First-principles data

* La2FeAl3 intermetallic in P63/mmc: r2SCAN meta-GGA Al 3p electron count per atom (filled states) 2.2, occupied Al 3p band centre relative to E_F -2.48 eV
* YCuZn in P-62m: r2SCAN meta-GGA real dielectric function ε_1(633 nm) -0.09, dielectric loss factor ε″ at 633 nm wavelength 13
* MnZrSe3 in C2/m: r2SCAN meta-GGA mean Bader basin volume V_Bader of Mn 12.4 Å^3, mean Bader basin volume V_Bader of Zr 13.5 Å^3, mean Bader basin volume V_Bader of Se 32.1 Å^3
* La12Co6Te in Im-3: r2SCAN meta-GGA magnetic moment 0.0 μ_B/atom
* YW2Fe10 in Immm: r2SCAN meta-GGA mean atoms-in-molecules (AIM) charge on Y 1.67 e, mean atoms-in-molecules (AIM) charge on W 0.07 e, mean atoms-in-molecules (AIM) charge on Fe -0.18 e
* La2Ag6Zn3 in P-62m: r2SCAN meta-GGA ε_2^inter(0.5 eV) 94, ε_2^inter(0.75 eV) 51, ε_2^inter(1 eV) 52, ε_2^inter(1.25 eV) 34, ε_2^inter(1.5 eV) 24, ε_2^inter(2 eV) 13
* C24H22N4O8S2 in P-1: r2SCAN+rVV10 distance between the nearest hydrogen and oxygen atoms 0.97 angstrom, distance between the nearest hydrogen and nitrogen atoms 1.05 angstrom, distance between the nearest carbon and hydrogen atoms 1.08 angstrom, distance between the nearest carbon and oxygen atoms 1.25 angstrom, distance between the nearest carbon and nitrogen atoms 1.34 angstrom, first-neighbor distance r(C–C) 1.37 angstrom
* rubidium gadolinium oxide (RbGdO2) in R-3m: r2SCAN meta-GGA bulk modulus B_0 83 GPa
* La2Ni3PdGa2 intermetallic in P3m1: r2SCAN meta-GGA electronic density of states at the Fermi level N(E_F) 0.64 per eV per atom
* lithium barium bismuth phosphide (Li2Ba2BiP) in P-6m2: r2SCAN+rVV10 electric field gradient (EFG) V_zz at barium nuclei -1.94 ×10²¹ V/m², EFG asymmetry parameter η at the Ba site 0.00, magnitude of C_Q(Ba) 11.1 MHz, position of the highest-frequency peak in the barium NQR spectrum 5.54 MHz, electric field gradient (EFG) V_zz at bismuth nuclei 14.9 ×10²¹ V/m², EFG asymmetry parameter η at the Bi site 0.00
* Ta6FeRu in I4/mmm: r2SCAN meta-GGA electric field gradient (EFG) V_zz at iron nuclei -4.82 ×10²¹ V/m², EFG asymmetry parameter η at the Fe site 0.00, electric field gradient (EFG) V_zz at ruthenium nuclei -7.33 ×10²¹ V/m², EFG asymmetry parameter η at the Ru site 0.00, magnitude of C_Q(Ru) 81.5 MHz, position of the highest-frequency peak in the ruthenium NQR spectrum 24.5 MHz
* barium cerium silver selenide (BaCeAgSe3) in Cmcm: r2SCAN+rVV10 mean Bader basin volume V_Bader of Ag 20.8 Å^3, mean Bader basin volume V_Bader of Ba 27.4 Å^3, mean Bader basin volume V_Bader of Ce 20.8 Å^3, mean Bader basin volume V_Bader of Se 33.3 Å^3
* potassium sodium selenide (KNaSe5) in Cm: r2SCAN+rVV10 shifted to the HSE06 gap RI (long-wavelength limit) 3.07, ion-clamped dielectric constant 9.45, n at 589 nm 3.97, birefringence Δn at long wavelengths 0.607, birefringence value (Δn) at λ = 589 nm 1.248, lowest photon energy with direct absorption coefficient α_dir ≥ 1 μm⁻¹ 1.68 eV
* hafnium chromium aluminum carbide (Hf2Cr4Al3C3) in C2/c: r2SCAN meta-GGA G 133 GPa, Young's modulus 309 GPa, transverse contraction ratio 0.16, crystal density 7.53 g/cc, bulk modulus 151 GPa, universal elastic anisotropy index 0.02
* C16H18O2 in C2/c: r2SCAN+rVV10 E(VB) − E(VB−1) 0.00 eV
* Ta4Nb4Ru intermetallic in I4/mmm: r2SCAN meta-GGA orbital-resolved DOS at E_F for Ta 5d (eV⁻¹ per Ta atom) 0.77, orbital-resolved DOS at E_F for Nb 4d (eV⁻¹ per Nb atom) 1.08, orbital-resolved DOS at E_F for Ru 4d (eV⁻¹ per Ru atom) 0.38
* lanthanum magnesium germanide (LaMgGe2) in Pnma: r2SCAN meta-GGA reflectivity for light of wavelength 450 nm 51 %, reflectivity for light of wavelength 550 nm 46 %, reflectivity for light of wavelength 633 nm 46 %, reflectivity for light of wavelength 650 nm 47 %
* YFe4Sb2 in P42/mnm: r2SCAN meta-GGA first-neighbor distance r(Fe–Fe) 2.40 angstrom, distance between the nearest iron and antimony atoms 2.65 angstrom, distance between the nearest yttrium and antimony atoms 3.12 angstrom
* BaNiRu2O8 in C2/m: r2SCAN+U magnetic moment 0.0 μ_B/atom
* LaAgGeTe3 in P21/m: r2SCAN+rVV10 mean atoms-in-molecules (AIM) charge on Ag 0.06 e, mean atoms-in-molecules (AIM) charge on La 1.69 e, mean atoms-in-molecules (AIM) charge on Ge 0.53 e, mean atoms-in-molecules (AIM) charge on Te -0.76 e
* copper ruthenium oxide (CuRuO4) in Pnc2: r2SCAN meta-GGA bulk-to-shear modulus ratio 2.32, longitudinal sound velocity v_L 6.90 km/s, transverse elastic wave velocity v_t 3.61 km/s, mean sound velocity v_m 4.04 km/s, Debye temp. 559 K, κ_min 1.7 W/m-K
* RaPoI in Immm: r2SCAN+rVV10 shifted to the HSE06 gap RI (long-wavelength limit) 2.30, ion-clamped dielectric constant 5.27, n at 589 nm 2.54, birefringence Δn at long wavelengths 0.435, birefringence value (Δn) at λ = 589 nm 0.796, lowest photon energy with direct absorption coefficient α_dir ≥ 1 μm⁻¹ 2.77 eV
* molybdenum aluminum silicide (MoAlSi) in Fdd2: r2SCAN meta-GGA ρλ figure of merit along the worst transport axis 19.1 ×10⁻¹⁶ Ω m²
* NiRh2Zn4 intermetallic in I4/mmm: r2SCAN meta-GGA distance between the nearest nickel and zinc atoms 2.52 angstrom, distance between the nearest rhodium and zinc atoms 2.52 angstrom
* In5Te6 in C2/m: r2SCAN+rVV10 single-crystal elastic constant C44 26.5 GPa, single-crystal elastic constant C55 25.9 GPa, single-crystal elastic constant C66 22.1 GPa, single-crystal elastic constant C15 -6.2 GPa, single-crystal elastic constant C25 5.1 GPa, single-crystal elastic constant C35 -0.2 GPa
* SrAc2Se4 in I-42d: r2SCAN+rVV10 atomic volume 29 Å³/atom
* manganese vanadium oxide (MnVO4) in Pc: r2SCAN + SOC magnetocrystalline anisotropy K 0.55 MJ/m³, magnetic anisotropy energy (MAE) 0.21 meV per magnetic atom, μ₀H_a 1.8 T, magnetic hardness parameter κ 1.08, theoretical (BH)_max 118 kJ/m³, spin magnetisation 0.77 T
* Y5Ir2Sb in I4/mcm: r2SCAN meta-GGA mean Bader basin volume V_Bader of Y 18.3 Å^3, mean Bader basin volume V_Bader of Ir 34.1 Å^3, mean Bader basin volume V_Bader of Sb 43.4 Å^3
* Sr2CrRuO6 in C2/m, 99Ru Mössbauer spectrum: r2SCAN meta-GGA chemical isomer shift of Ru relative to ruthenium metal -0.01 mm/s, eQV_zz(Ru) -0.02 mm/s, electric field gradient (EFG) V_zz at ruthenium nuclei -0.21 ×10²¹ V/m², EFG asymmetry parameter η at the Ru site 0.42
* YZrNi4 intermetallic in F-43m: r2SCAN meta-GGA real dielectric function ε_1(633 nm) -15, dielectric loss factor ε″ at 633 nm wavelength 29
* Ag6Br5Cl in P3m1: HSE06 hybrid DFT calculated smallest direct band-gap energy E_g,dir 2.39 eV, calculated band gap including spin-orbit coupling 2.32 eV
* vanadium dioxyfluoride (VO2F) in P1: r2SCAN meta-GGA V 3d electron count per atom (filled states) 2.8, centre of gravity of the occupied V 3d states with respect to the top of the valence band -3.57 eV, O 2p electron count per atom (filled states) 4.6, centre of gravity of the occupied O 2p states with respect to the top of the valence band -2.42 eV, F 2p electron count per atom (filled states) 5.6, centre of gravity of the occupied F 2p states with respect to the top of the valence band -3.91 eV